According to r²SCAN+rVV10, Sr2NBr(10-14) covered by WTe2(001) has a shortest interatomic distance across the interface of 3.54 Å and an interfacial dipole of 1.54 eV.
According to r²SCAN+rVV10, GdGaO3(100) covered by MnIr(112) has a shortest interatomic distance across the interface of 1.84 Å and an interfacial dipole of -0.344 eV.
According to r²SCAN+rVV10 with HSE06 band edges, Immm CsO(011) on Fm-3m LiCl(100) has a VBM of the film relative to the substrate of 5.54 eV and a CBM of the film relative to the substrate of 0.874 eV.
At the r²SCAN+rVV10 with HSE06 band edges level, a β-MoTe2(001)/Ag3PS4(110) Schottky contact (remark: this method failed a lab check: a barrier's change between two metals on one substrate) shows a Schottky barrier to the conduction band of 1.69 eV and a Schottky barrier to the valence band of 0.604 eV.
At the r²SCAN+rVV10 with HSE06 band edges level, the LiO(11-20)/cubic ZnS(110) heterojunction shows a VBM of the film relative to the substrate of -0.602 eV and a CBM of the film relative to the substrate of 0.356 eV.
According to r²SCAN+rVV10, hexagonal CdS(10-10) covered by BaH2(001) has a work of separation of 1.28 J/m2, a shortest interatomic distance across the interface of 1.83 Å and an interfacial dipole of -1.81 eV.
At the DFT (r2SCAN) level, the gallium titanium nitride GaTi3N2 (#194) shows a formation enthalpy of -1.52 eV/atom.
At the r²SCAN+rVV10 level, SrCuAs(10-10) covered by KCl(100) shows a work of separation of 0.498 J/m2, a shortest interatomic distance across the interface of 2.40 Å and an interfacial dipole of -2.49 eV.
According to r²SCAN+rVV10 with HSE06 band edges, 1L InSe contacted by Au(110) (remark: this method failed a lab check: a barrier's change between two contacts, against spectra) has a Schottky barrier to the conduction band of 0.304 eV and a Schottky barrier to the valence band of 2.11 eV.
At the r²SCAN+rVV10 level, WSe2(0001) covered by KH(100) shows a work of separation of 0.262 J/m2, a shortest interatomic distance across the interface of 3.48 Å and an interfacial dipole of -0.549 eV.
According to r²SCAN+rVV10 with HSE06 band edges, a Fe2B(001)/Sr4As2O(001) Schottky contact (remark: this method failed a lab check: a barrier's change between two metals on one substrate) has a Schottky barrier to the conduction band of 0.234 eV and a Schottky barrier to the valence band of 1.51 eV.
According to r²SCAN+rVV10 with HSE06 band edges, the GaP(110)/MgNb2O6(100) heterojunction has a VBM of the film relative to the substrate of 2.31 eV and a CBM of the film relative to the substrate of -0.661 eV.
At the r²SCAN+rVV10 level, Fm-3m Al(100) on Fm-3m SnTe(100) (remark: this method failed a lab check: work of separation) shows a work of separation of 0.784 J/m2.
According to r²SCAN with HSE06 band edges, InGaP2(001) with a Mo overlayer (remark: this method failed a lab check: a barrier's change between two contacts on one III–V crystal; this method failed a lab check: a barrier's change between two nitrides or other such compounds on Si or Ge) has a Schottky barrier to the conduction band of 0.989 eV and a Schottky barrier to the valence band of 0.744 eV.
According to r²SCAN+rVV10 with HSE06 band edges, the PbZrO3(100)/ScNiSb(110) heterojunction, lattice match 2 has a VBM of the film relative to the substrate of -2.49 eV and a CBM of the film relative to the substrate of 0.682 eV.
At the r²SCAN+rVV10 level, BiNbO4(010) covered by InBi(102) (remark: this method failed a lab check: work of separation) shows a work of separation of 0.504 J/m2.